Calculated properties

Calculations on polar orthorhombic (Pca21) HfO2 with Gd on 6.25% of the cation sites and compensating vacancies on 1.56% of the O sites ((001) film at -2% biaxial strain, one quasi-random Hf30Gd2O63 cell, uniform polarization reversal through the tetragonal structure) with GGA-PBEsol (remark: not checked against measurements) yield a polarization switching barrier of 58.1 meV per formula unit, an energy of the switched state relative to the initial state, with the dopant sites unchanged of 24.1 meV per formula unit and a spontaneous polarization P_s (half the switched charge along c) of 54.6 μC cm⁻². With HSE06 on r2SCAN+rVV10 geometries, we obtain for ZrO2:Ce (Pca2₁, Ce on 12.5% of cation sites) ((001) film at -2% biaxial strain, one quasi-random Zr28Ce4O64 cell, uniform polarization reversal with oxygen crossing the cation planes, through Pbcm) (remark: not checked against measurements) a polarization switching barrier of 147.2 meV per formula unit. Calculations on polar orthorhombic (Pca21) ZrO2 with Se on 1.56% of the anion sites (stress-free, Zr32O63Se cell, uniform polarization reversal with the polar and spacer layers swapping roles) with r²SCAN (remark: not checked against measurements) yield a polarization switching barrier of 47.0 meV per formula unit, an energy of the switched state relative to the initial state, with the dopant sites unchanged of 21.5 meV per formula unit and a spontaneous polarization P_s (half the switched charge along c) of 49.7 μC cm⁻². Calculations on Tb-doped polar orthorhombic ZrO2 (Pca2₁) with Tb on 6.25% of cation sites and charge-compensating vacancies on 1.56% of O sites (stress-free, one quasi-random Zr30Tb2O63 cell, uniform polarization reversal with oxygen crossing the cation planes, through Pbcm) with GGA-PBEsol (remark: not checked against measurements) yield a polarization switching barrier of 146.3 meV per formula unit, an energy of the switched state relative to the initial state, with the dopant sites unchanged of 13.6 meV per formula unit and a spontaneous polarization P_s (half the switched charge along c) of 67.2 μC cm⁻². With DFT-LDA, we obtain for magnesium- and titanium-codoped wurtzite AlN, with 16.7% and 16.7% of cation sites occupied, respectively ((0001) film at 0% biaxial strain, one quasi-random Al32Mg8Ti8N48 cell, uniform polarization reversal through the layered hexagonal structure) (remark: not checked against measurements) a polarization switching barrier of 214.0 meV per formula unit, an energy of the switched state relative to the initial state, with the dopant sites unchanged of -1.8 meV per formula unit and a spontaneous polarization P_s (half the switched charge along c) of 124.7 μC cm⁻². Calculations on calcium- and titanium-codoped wurtzite AlN, with 8.33% and 8.33% of cation sites occupied, respectively ((0001) film at -2% biaxial strain, one quasi-random Al40Ca4Ti4N48 cell, uniform polarization reversal through the layered hexagonal structure) with r²SCAN (remark: not checked against measurements) yield a polarization switching barrier of 528.4 meV per formula unit, an energy of the switched state relative to the initial state, with the dopant sites unchanged of 14.5 meV per formula unit and a spontaneous polarization P_s (half the switched charge along c) of 136.5 μC cm⁻². With r²SCAN, we obtain for ZrO2 (polar orthorhombic, No. 29) doped with Ba and W on 6.25% and 6.25% of the cation sites respectively (stress-free, one quasi-random Zr28Ba2W2O64 cell, uniform polarization reversal with the polar and spacer layers swapping roles) (remark: not checked against measurements) a polarization switching barrier of 9.7 meV per formula unit, an energy of the switched state relative to the initial state, with the dopant sites unchanged of -6.0 meV per formula unit and a spontaneous polarization P_s (half the switched charge along c) of 43.3 μC cm⁻². With r2SCAN+rVV10, we obtain for HfO2 (polar orthorhombic, No. 29) doped with Sc and W on 6.25% and 3.12% of the cation sites respectively (stress-free, one quasi-random Hf29Sc2WO64 cell, uniform polarization reversal through the tetragonal structure) (remark: not checked against measurements) a polarization switching barrier of 75.2 meV per formula unit, an energy of the switched state relative to the initial state, with the dopant sites unchanged of -2.3 meV per formula unit and a spontaneous polarization P_s (half the switched charge along c) of 53.9 μC cm⁻². Calculations on beryllium- and titanium-codoped wurtzite AlN, with 25% and 25% of cation sites occupied, respectively (stress-free, one quasi-random Al24Be12Ti12N48 cell, uniform polarization reversal through the layered hexagonal structure) with GGA-PBEsol (remark: not checked against measurements) yield a polarization switching barrier of 74.8 meV per formula unit, an energy of the switched state relative to the initial state, with the dopant sites unchanged of 7.9 meV per formula unit and a spontaneous polarization P_s (half the switched charge along c) of 116.6 μC cm⁻². Calculations on In-doped polar orthorhombic ZrO2 (Pca2₁) with In on 6.25% of cation sites and charge-compensating vacancies on 1.56% of O sites ((001) film at -2% biaxial strain, one quasi-random Zr30In2O63 cell, uniform polarization reversal through the tetragonal structure) with DFT-LDA (remark: not checked against measurements) yield a polarization switching barrier of 23.6 meV per formula unit, an energy of the switched state relative to the initial state, with the dopant sites unchanged of -0.4 meV per formula unit and a spontaneous polarization P_s (half the switched charge along c) of 56.6 μC cm⁻². With DFT-LDA, we obtain for polar orthorhombic (Pca21) ZrO2 with Ti on 12.5% of the cation sites ((001) film at 0% biaxial strain, one quasi-random Zr28Ti4O64 cell, uniform polarization reversal with oxygen crossing the cation planes, through Pbcm) (remark: not checked against measurements) a polarization switching barrier of 102.7 meV per formula unit, an energy of the switched state relative to the initial state, with the dopant sites unchanged of 0.0 meV per formula unit and a spontaneous polarization P_s (half the switched charge along c) of 67.3 μC cm⁻². With DFT-LDA, we obtain for wurtzite Al0.75Sc0.25N:Si with 6.25% cation-site substitution and 2.08% of cation sites vacant for charge compensation ((0001) film at +3% biaxial strain, one quasi-random Al32Sc12Si3N48 cell, lowest unconstrained path found for polarization reversal in 48 formula units) (remark: not checked against measurements) a polarization switching barrier of 43.4 meV per formula unit.